Simulation summary

MACE-MPA-0 (machine-learned potential) predicts that PbCuPt2O6 in Cmmm has a G_VRH of 38.41 GPa, a Young's modulus (Voigt–Reuss–Hill average) of 105.4 GPa, a Poisson's ratio (Hill) of 0.372, a longitudinal wave velocity of the polycrystalline aggregate of 4.361 km/s, a v_t (polycrystal) of 1.968 km/s and a Debye temperature from elastic constants of 283.4 K.